DFT results

| Formula | Space group | Case | Method | Remark | Specific surface energy [J/m²] |
|---|---|---|---|---|---|
| RbTlCdSe2 | C2/m | (010) surface, 6.6 Å film | HISS | doubtful: it includes the strain energy of another functional's geometry | 0.30 |